Computed values

ordered Sc0.4Ga0.2Al0.4N [R3m]
functional: vdW-DF3-opt2
theoretical maximum bandgap in the neighbourhood of the Fermi energy: 1.102 eV
theoretical E_LUMO − E_HOMO: 1.102 eV

(1 1 0)-oriented Ta5Fe surface [P4/mmm], 9.0 Å thick film
functional: HSE06
DOS within ~0.2 eV of EF: 0.732 states/eV per atom
spin polarization near EF: -6.73 %
maximum local spin moment: 2.493 μB